Q: What does B3LYP-D4/C-PCM give for SiGe oxide etching by OH⁻(aq) (cluster GeF3-OSiH3, Ge-O bond broken) (3 further explicit waters, etchant at 1 mol/L, associative path) (remark: this method missed its lab check; rough, as its top isn't a saddle)?
A: The Gibbs free energy at 25 °C of the upper point relative to the lower point (points taken from the ωB97M-V barrier) is 36.5 kJ/mol.

Q: What does B3LYP-D4/C-PCM give for the aqueous Al(OH)2(H2O)-SbH2 + HCl reaction (Al–Sb cleavage, AlSb cluster model) (3 further explicit waters, etchant at 1 mol/L, its parts already together, a path on which the metal first binds the new group) (remark: this method missed its lab check; the metal has fewer neighbors than in many solids, so may react far more easily than its film; the metal may hold too few waters; ωB97M-V's barriers on metals are below measured ones)?
A: The Gibbs free energy at 25 °C of the upper point relative to the lower point (points taken from the ωB97M-V barrier) is 45.6 kJ/mol.

Q: What does B3LYP-D4/C-PCM give for the aqueous cleavage of the Si-O bond of SiF2-O in the ring SiF2O(SiH2O) (a cluster model of strained SiO2) by acid hydrolysis with H3O⁺ (3 further explicit waters, etchant at 1 mol/L, associative path) (remark: this method missed its lab check; rough, as its top isn't a saddle; probably too high, as the hydronium must stay beside the bond)?
A: The Gibbs free energy at 25 °C of the upper point relative to the lower point (points taken from the ωB97M-V barrier) is 30.5 kJ/mol.

Task: estimate the B3LYP-D4/C-PCM result for the aqueous cleavage of the Si-C bond of Si(OH)F2-CH2SiH3 (a cluster model of SiC or SiCO) by F⁻ (3 further explicit waters, etchant at 1 mol/L, associative path) (remark: this method missed its lab check).
Answer: Gibbs free energy at 25 °C of the upper point relative to the lower point (points taken from the ωB97M-V barrier) 166.4 kJ/mol

Q: What does B3LYP-D4/C-PCM give for oxidation by aqueous peracetic acid (PAA) of the Ge–Ge bond in germanium modeled as a Ge(OH)3–GeH3 cluster (3 further explicit waters, etchant at 1 mol/L, multistep oxidation) (remark: this method missed its lab check; ωB97M-V's barriers for Ge and SiGe are far above those from measured etch rates)?
A: The Gibbs free energy at 25 °C of the upper point relative to the lower point (points taken from the ωB97M-V barrier) is 90.7 kJ/mol.

Task: estimate the B3LYP-D4/C-PCM result for Zr–N bond scission by HF(aq) in the ZrF3-NHZr(OH)3 cluster model of an oxidized Zr nitride surface (3 further explicit waters, etchant at 1 mol/L, a path on which the metal first binds the new group) (remark: this method missed its lab check; the metal has fewer neighbors than in many solids, so may react far more easily than its film; the metal may hold too few waters; ωB97M-V's barriers on metals are below measured ones; forms with a further bridge, which can be much lower, were left out).
Answer: Gibbs free energy at 25 °C of the upper point relative to the lower point (points taken from the ωB97M-V barrier) 56.7 kJ/mol

Task: estimate the B3LYP-D4/C-PCM result for Si nitride Si-N scission by NH3 (Si(OH)3-NHSiH3 cluster, aqueous phase) (3 further explicit waters, etchant at 1 mol/L, associative path) (remark: this method missed its lab check; ωB97M-V's Si-N barriers are far below those from measured etch rates).
Answer: Gibbs free energy at 25 °C of the upper point relative to the lower point (points taken from the ωB97M-V barrier) 101.9 kJ/mol

Task: estimate the B3LYP-D4/C-PCM result for Ge–O bond cleavage in Ge(OH)3-OSiH3 (a cluster model of SiGe oxide) by HCl in aqueous solution (3 further explicit waters, etchant at 1 mol/L, its parts already together, associative path) (remark: this method missed its lab check).
Answer: Gibbs free energy at 25 °C of the upper point relative to the lower point (points taken from the ωB97M-V barrier) 29.6 kJ/mol

Task: estimate the B3LYP-D4/C-PCM result for the silicon nitride wet-etch step in which water, aided by HF, cleaves the Si-N bond of the model cluster SiF3-N(SiH3)2 in aqueous solution (3 further explicit waters, etchant at 1 mol/L, associative path) (remark: this method missed its lab check; a structure keeps a stray imaginary mode; ωB97M-V's Si-N barriers are far below those from measured etch rates).
Answer: Gibbs free energy at 25 °C of the upper point relative to the lower point (points taken from the ωB97M-V barrier) 64.1 kJ/mol

Q: What does B3LYP-D4/C-PCM give for aqueous-phase scission of the germanium–silicon bond in GeH(GeH3)2-SiH3 (a molecular model for SiGe) by the F⁻ ion (3 further explicit waters, etchant at 1 mol/L, direct path with no adduct) (remark: this method missed its lab check; ωB97M-V's barriers for Ge and SiGe are far above those from measured etch rates)?
A: The Gibbs free energy at 25 °C of the upper point relative to the lower point (points taken from the ωB97M-V barrier) is 183.4 kJ/mol.

Task: estimate the B3LYP-D4/C-PCM result for the aqueous oxidation of the Ge-H bond of GeH(GeH3)2-H (a cluster model of germanium) by peracetic acid with HF (3 further explicit waters, etchant at 1 mol/L, its parts already together, one-step oxidation) (remark: this method missed its lab check; B3LYP-D4 and ωB97M-V disagree, so the saddle may be misplaced; ωB97M-V's barriers for Ge and SiGe are far above those from measured etch rates).
Answer: Gibbs free energy at 25 °C of the upper point relative to the lower point (points taken from the ωB97M-V barrier) 84.0 kJ/mol

Q: What does B3LYP-D4/C-PCM give for the reaction of NH3(aq) with the low-k SiOCH model cluster Si(OSiH3)2(CH3)-OSiH3 that cleaves the Si–O bond (3 further explicit waters, etchant at 1 mol/L, associative path) (remark: this method missed its lab check)?
A: The Gibbs free energy at 25 °C of the upper point relative to the lower point (points taken from the ωB97M-V barrier) is 135.3 kJ/mol.

Task: estimate the B3LYP-D4/C-PCM result for the aqueous Zr(OH)2F-OZr(OH)3 + HCl reaction (Zr–O cleavage, ZrO2 cluster model) (3 further explicit waters, etchant at 1 mol/L, its parts already together, a path on which the metal first binds the new group) (remark: this method missed its lab check; the metal has fewer neighbors than in many solids, so may react far more easily than its film; the metal may hold too few waters; ωB97M-V's barriers on metals are below measured ones; forms with a further bridge, which can be much lower, were left out).
Answer: Gibbs free energy at 25 °C of the upper point relative to the lower point (points taken from the ωB97M-V barrier) 51.6 kJ/mol

Q: What does B3LYP-D4/C-PCM give for In–N bond cleavage in In(OH)2(H2O)-NHIn(OH)2(H2O) (a cluster model of InN) by HF together with H3O⁺ in aqueous solution (3 further explicit waters, etchant at 1 mol/L, its parts already together, a path on which the metal first binds the new group) (remark: this method missed its lab check; the metal has fewer neighbors than in many solids, so may react far more easily than its film; the metal may hold too few waters; ωB97M-V's barriers on metals are below measured ones; forms with a further bridge, which can be much lower, were left out)?
A: The Gibbs free energy at 25 °C of the upper point relative to the lower point (points taken from the ωB97M-V barrier) is 68.7 kJ/mol.

Task: estimate the B3LYP-D4/C-PCM result for the aqueous-phase hydrolysis of the Si-O linkage by water in the Si(OH)3-OSiH3 cluster representing SiO2 (2 further explicit waters, in pure water, associative path) (remark: this method missed its lab check).
Answer: Gibbs free energy at 25 °C of the upper point relative to the lower point (points taken from the ωB97M-V barrier) 100.8 kJ/mol

Task: estimate the B3LYP-D4/C-PCM result for the aqueous cleavage of the Si-O bond of Si(OH)2-O in the ring Si(OH)2O(SiH2O)4 (a cluster model of SiO2) by HF with H3O⁺ (3 further explicit waters, etchant at 1 mol/L, its parts already together, associative path) (remark: this method missed its lab check).
Answer: Gibbs free energy at 25 °C of the upper point relative to the lower point (points taken from the ωB97M-V barrier) 65.7 kJ/mol